DFT results

compound; case; theory; Si–O distance for the bond formed in the reaction, in the product [Å]; H–O distance for the bond formed in the reaction, in the product [Å]
α-cristobalite SiO2(101) with 4.9 single silanols per nm²; "reaction O-SiMe2(NMe2)* + iPrOH → O-SiMe2(OiPr)* + HNMe2 (co-reactant's ligand exchange; following O-H* + SiMe2(NMe2)2 → O-SiMe2(NMe2)* + HNMe2; the grafted Si is bonded to one O of the surface), 1.63 nm² cell"; r2SCAN+rVV10; 1.66; 0.97